First-principles data

| Formula | Case | Method | Remark | Result |
|---|---|---|---|---|
| AlP (F-43m) with Zn replacing 1.56% of the Al atoms (3.8×10²⁰ cm⁻³) | periodic charge-neutral doping, pristine r2SCAN lattice constants, SOC not included | DFT-r2SCAN | the same calculation in HSE06 missed its lab check | computed doped-minus-undoped band gap difference using the host-like band edges -0.060 eV |
| non-crystalline In–Ga–Zn oxide with [In]:[Ga]:[Zn] = 4:1:1 | O atom (bonded to 4 In at 2.15 to 2.25 Å), defect-free quenched configuration #7 | DFT-r2SCAN | such values missed their lab check; a learned potential made the glass | ¹⁷O quadrupolar coupling constant C_Q 2.65 MHz; EFG asymmetry parameter η 0.67 |